Computed values

1. Zn₁₅TlSi₁₆As₁₆P₁₆ (space group C2, monoclinic): r2SCANh density ρ 4.26 g/cm³, decomposition energy (negative if stable) 35 meV/atom
2. Ba₄Nb₂O₉ (space group P321, trigonal): r2SCAN meta-GGA density ρ 5.64 g/cm³, decomposition energy (negative if stable) -29 meV/atom, cohesive energy E_c 6.27 eV per atom
3. (1 1 1)-oriented AgSn₂Sb₃ surface (space group Cc, monoclinic): r2SCAN+rVV10 (remark: perhaps lowered by a distortion) E_surf 0.58 J m⁻²
4. RbNpO₃ (space group Pm3̄m, cubic): r2SCAN meta-GGA (remark: the magnetic order is undecided) maximum local magnetic moment 1.84 μB, saturation magnetisation μ_0M_s 0.29 T, absolute value of the spin polarization at E_F 100 %, ferromagnetic stabilization energy relative to the lowest competing magnetic order 2 meV per magnetic atom
5. (0 0 1)-oriented Mn₂Ni surface (space group I4/mmm, tetragonal): r2SCAN meta-GGA E_surf 1.47 J m⁻²
6. Cd₃Zn₁₂CoSe₁₆ (space group I4̄3m, cubic): r2SCAN meta-GGA V/N 23.7 A^3/atom
7. TiSn4O10 (space group P-1), interstitial Al: the study of a defect in HSE06 (with r2SCAN's lattice and size correction) HSE06 energy separation between the deepest defect level and the nearest band edge 0.72 eV
8. Y4Cu2AuSb8 (space group P-4m2), (001) surface: r2SCAN meta-GGA non-dissociative H₂O adsorption energy with the r2SCAN functional -0.84 eV
9. anatase titanium dioxide: r2SCAN meta-GGA density ρ 3.88 g/cm³, cohesive energy E_c 6.78 eV per atom [measured: density = 3.9 g/cm³ (anatase, specific gravity), cohesive energy = 6.5625 eV per atom (anatase, 0 K)]
10. ScInTe₃ (space group Cmc2₁, orthorhombic): the study of doping limits (r2SCAN+rVV10, against HSE06's band edges) n-type doping limit below the CBM 0.00 eV, p-type dopability limit above the valence band edge -0.24 eV
11. Ag₂ZnSiSe₄ (space group Pmn2₁, orthorhombic): HSE06 hybrid DFT formation energy -0.50 eV per atom
12. YAg₈ (space group I4/mmm, tetragonal), slab: large: r2SCAN meta-GGA (remark: −1.06 eV on another face) r2SCAN E_ad(H₂O) -0.32 eV
13. K5BaTaP4 (space group Cc), (100) surface: r2SCAN meta-GGA (remark: may be polar) E_surf 0.43 J m⁻²
14. Li2CaSiO4 (space group I-42m): r2SCAN+rVV10 density ρ 3.00 g/cm³, decomposition energy (negative if stable) -26 meV/atom, cohesive energy E_c 5.65 eV per atom
15. (3 1 0)-oriented HfZr₂Ge₂ surface (space group P4/mbm, tetragonal): r2SCAN+rVV10 WF 3.90 eV
16. (0 0 1)-oriented Hf₄TiN₄ surface (space group I4/m, tetragonal): r2SCAN meta-GGA E_surf 1.64 J m⁻²
17. (2 2 3̄)-oriented Cu₅Sn₂S₇ surface (space group C2, monoclinic): r2SCAN meta-GGA (remark: on the first side of (22−3), with the saddle 0.84 eV below the gas) ΔE‡_diss from H₂O(g) (r²SCAN) 0.00 eV
18. κ-Hf₉W₄Co: r2SCAN meta-GGA B_0 154 GPa
19. ZrNi5Zn7 (space group Imm2): r2SCAN meta-GGA G 63 GPa, Young modulus 164 GPa
20. NdPdPt2B (space group P4mm): r2SCAN meta-GGA density ρ 13.30 g/cm³, decomposition energy (negative if stable) 16 meV/atom, N(E_F) 0.14 per eV per atom
21. potassium zirconate (space group Pnma, orthorhombic): r2SCAN+rVV10 calculated bandgap 4.38 eV
22. Zr₆CuBi₂ (space group P6̄2m, hexagonal): r2SCAN meta-GGA magnetization M 0.00 Bohr magnetons per atom
23. β-indium monoselenide, substitutional gold impurity at the indium site (Au_In): the study of a defect (r2SCAN+rVV10, against HSE06's band edges) ΔH_f of the defect at E_F = E_VBM + E_g/2 in its most favorable growth limit 1.54 eV
24. LaPdZn (space group Pnma, orthorhombic): r2SCAN meta-GGA density ρ 7.99 g/cm³, decomposition energy (negative if stable) -28 meV/atom, cohesive energy E_c 3.89 eV per atom, N(E_F) 0.75 per eV per atom